[r2SCAN meta-GGA] Mg2InGa9 [P4/mmm]: In 5s orbital occupancy per atom = 1.1, occupied In 5s band center relative to the Fermi level = -4.76 eV, In 5p orbital occupancy per atom = 1.7, occupied In 5p band center relative to the Fermi level = -4.80 eV, Ga 4s orbital occupancy per atom = 1.3, occupied Ga 4s band center relative to the Fermi level = -5.47 eV